Simulation summary

According to rev-vdW-DF2//r²SCAN+rVV10, the ligand transfer O* + GeF4 → O-GeF3* + F*, which hands F to a top Si atom (originally bonded to 4 O) on amorphous SiO$_{2}$ at a free-OH density of 1.4 nm⁻² (simulation cell with a 1.45 nm² cross-section parallel to the surface) (remark: not checked against measurements; a higher saddle may lie on the way; one patch of a glass that a learned potential made; the saddle covers only a later part of the step; the saddle covers only part of the step; the site is in a strained three-membered ring; the surface is metastable, as it has a lower form) has a reverse activation energy of 1.83 eV.